Calculated properties

Crystal & Symmetry & Case & Method & Remark & Result & experiment \\
\hline
monoclinic K2 Sb1 Te4 Y1 & No. 10 & - & PET-OMat-S (machine-learned potential) & - & GH 16.06 GPa; Young's modulus (Voigt–Reuss–Hill average) 39.96 GPa; Poisson's ratio νH in the Hill approximation 0.244; vL (polycrystal) 3.230 km/s; polycrystalline shear wave velocity 1.879 km/s; ΘD (elastic) 187.1 K & - \\
Sr2Au2MgO2Se2 & I4/mmm & - & MACE-MPA-0+D3(BJ) (machine-learned potential) & - & lowest optical phonon frequency at Γ (imaginary shown as negative) 33.54 cm^-1 & - \\
MoMn3Ge2C2 & P3m1 & - & r2SCAN+rVV10 & - & net magnetization 0.76 μ_B/atom & - \\
orthorhombic ordered PbGe0.25Sn0.75 & No. 38 & - & PBEsol & - & average DOS within approximately ±0.2 eV of the Fermi level 0.202 states/eV per atom & - \\
trigonal Ni3 Si3 Ti2 Zr1 & No. 156 & (0001) biaxial strain, ε∥ = +3%, ε⊥ = 0 & r2SCAN & doubtful & ε(0) 26.9 & - \\
tetragonal Ge2 La1 O8 Ta1 & No. 119 & - & r2SCAN & - & atomic volume 12.7 A^3/atom & - \\
monoclinic Ge4 Hf1 La4 Zr3 & No. 12 & - & PBEsol & - & average DOS within approximately ±0.4 eV of the Fermi level 1.199 states/eV per atom; Γ-point frequency of the computational cell's topmost phonon branch 214.9 cm^-1; enthalpy of mixing ΔH_mix from the I4/mmm end members LaZrGe and LaHfGe 0.132 meV per atom & - \\
tetragonal K1 Sc1 Te2 & No. 113 & - & PBEsol & doubtful & electron effective mass m* 0.58 m_e & - \\
ZnInAlS4 & I-4 & - & PBEsol & - & birefringence Δn (ne − no) 0.003 & - \\
rhombohedral Al4 As4 Cd1 S1 & No. 160 & (0001) plane strained biaxially by +0.75% & r2SCAN & - & atomic volume 23.5 A^3/atom & - \\
cubic Pt3 V1 & No. 221 & +3% uniaxial strain parallel to [001] & WC & - & average DOS within approximately ±0.2 eV of the Fermi level 1.126 states/eV per atom; mean carrier speed at the Fermi energy 2.392 10⁵ m/s; spin polarization near the Fermi level 73.96 %; maximum local spin moment 1.428 μ_B & unstrained Pt3 V1 (phase not stated): ordered moment = 1 μB (for V, 1.7 K, atomically ordered) \\
orthorhombic Ag1 Ca1 Ga2 Si1 & No. 44 & - & PBEsol & - & electrical resistivity at 300 K 16.8 μΩ cm & - \\